Simulation summary

formula & case & theory & remark & result \\
\hline
(10$\bar{1}$0) surface of β-Si$_{3}$N$_{4}$ terminated by NH$_{2}$ (4.5 nm⁻²) and NH (4.5 nm⁻²) & etch step (*N)2SiF2 + HF(g) → (*N)SiF3 + *NH (HF breaking the Si-N back bond; once the site has reacted with 1 HF), simulation cell of 1.32 nm² & r²SCAN+rVV10 & - & Si-F distance at the transition state (a bond that the reaction forms) 2.17 Å; N-H distance at the transition state (a bond that the reaction forms) 1.15 Å; fluorine–hydrogen separation in the transition state for the bond that breaks 1.30 Å; silicon–nitrogen separation in the transition state for the bond that breaks 1.88 Å; lower bound on the magnitude of the TS imaginary frequency 382 cm^-1 \\
amorphous SiO2 with 4.1 F per nm² & etch step (*O)SiF3 + COF2(g) → *OCOF + SiF4(g) (COF2 breaking the last Si-O back bond; once the site has reacted with 2 HF), at the Si that starts bonded to F at 1.56, F at 1.57, F at 1.57 and O at 1.60 Å, whose 1.60 Å bond breaks, 1.45 nm² cell & r²SCAN+rVV10 & one patch of a glass that a learned potential made; one site of one small amorphous model; the surface is metastable, as it has a lower form & Si-F distance at the transition state (a bond that the reaction forms) 1.83 Å; O-C distance at the transition state (a bond that the reaction forms) 1.75 Å; fluorine–carbon separation in the transition state for the bond that breaks 1.66 Å; silicon–oxygen separation in the transition state for the bond that breaks 1.74 Å; lower bound on the magnitude of the TS imaginary frequency 302 cm^-1 \\